First-principles data

rev-vdW-DF2 run on hydrogen-covered 2×1 silicon (001) surface, band of the wag of BH2 bonded to Ge and Si (one mode per cell) at the reacting site after the step BH3(g) + H* → BH2* + H2(g) (at a surface Ge atom next to Si), 2.4 nm² cell (remark: the product may have lower forms) finished: harmonic frequency ω = 778 cm⁻¹
DFT (PBEsol) run on amorphous SiO2 with 4.1 Si-CH3 per nm², band of the antisymmetric deformation of CH3 bonded to Si (12 modes per cell), 1.5 nm² cell (remark: such values missed their lab check in r2SCAN+rVV10; one small patch, and a learned potential made the glass) finished: ω_harm (intensity-weighted mean) = 1388 cm⁻¹
rev-vdW-DF2 run on hydroxylated α-Al2O3(0001) with a bridging OH density of 15.3 nm⁻², band of the O-H stretch of OH bonded to two Al (the lower in wavenumber of 2 such; one mode per cell) at the reacting site before the step O-H* + SiH3(NSi2H6) → O-SiH3* + disilazane, 1.4 nm² cell (remark: such values missed their lab check in r2SCAN+rVV10) finished: harmonic frequency ω = 3672 cm⁻¹
DFT (PBEsol) run on β-Si3N4(0001) covered with NH2 (6.0 nm⁻²) and NH (6.0 nm⁻²), band of the Mo-N stretch of N bonded to Mo and Si (mixed with the twist of NH2 bonded to two Si; one mode per cell) at the reacting site after the step N-H* + MoCl5 → N-MoCl4* + HCl, 1.5 nm² cell (remark: such values missed their lab check in r2SCAN+rVV10; the product may have lower forms) finished: harmonic frequency ω = 1056 cm⁻¹
RPBE at r2SCAN's lattice run on 4H-SiC, defect pair of a native C interstitial and a native C interstitial, 4H polytype, charge +2, Cs symmetry, local vibrational mode: the 3rd highest of 4 finished: harmonic frequency ω = 1099 cm⁻¹
r2SCAN meta-GGA run on monoclinic HfO2 (P2_1/c, #14), N interstitial defect, charge +3, C1 symmetry, local vibrational mode: the 2nd highest of 3, mainly a stretch of O-N (remark: its lab check passed, but had no case like this) finished: harmonic frequency ω = 1179 cm⁻¹, harmonic vibrational frequency with the defect's ¹⁴N replaced by ¹⁵N = 1154 cm⁻¹, ω_harm (¹⁶O→¹⁸O, one O at 1.28 Å from defect N) = 1157 cm⁻¹
r2SCAN meta-GGA run on wurtzite GaN (P6_3mc, #186), defect pair of Ge on the Ga site and Li on the Ga site, charge -1, Cs symmetry, local vibrational mode: the 7th highest of 8, in a phonon gap (remark: its lab check passed, but had no case like this) finished: harmonic frequency ω = 421 cm⁻¹, harmonic wavenumber ν̃ of the ⁶Li-labeled defect (⁶Li replacing ⁷Li) = 431 cm⁻¹, harmonic frequency ω with nitrogen-15 substituted for one nitrogen-14 atom at a distance of 2.08 Å from the defect's lithium = 417 cm⁻¹
PBEsol at r2SCAN's lattice run on HfSiO4 (I41/amd), B on Si's site, charge -1, D2d symmetry, local vibrational mode: the 2nd highest of 3, 2-fold degenerate, in a phonon gap (remark: its lab check passed, but had no case like this) finished: harmonic frequency ω = 787 cm⁻¹
PBEsol at r2SCAN's lattice run on zincite (ZnO), C on the O site, charge -1, Cs symmetry, local vibrational mode: the 3rd highest of 3 (remark: its lab check passed, but had no case like this; may lie within the host's longitudinal optical band) finished: harmonic frequency ω = 576 cm⁻¹
RPBE at r2SCAN's lattice run on InGaZnO4 (P2/m), Al on Zn's site next to interstitial O, Ga and Zn ordered in rows, charge +1, C1 symmetry, local vibrational mode: the 3rd highest of 4 (remark: its lab check passed, but had no case like this; may lie within the host's longitudinal optical band) finished: harmonic frequency ω = 708 cm⁻¹
DFT (PBEsol) run on clean Ru(0001), band of the Ru-C stretch of CH2 bonded to C and three Ru (mixed with the skeletal bend at Ru bonded to C and 9 Ru; one mode per cell) at the reacting site before the step Et* + H* → C2H6 (earlier: C2H6 dissociates at a bond to H), 1.0 nm² cell (remark: such values missed their lab check in r2SCAN+rVV10) finished: harmonic frequency ω = 386 cm⁻¹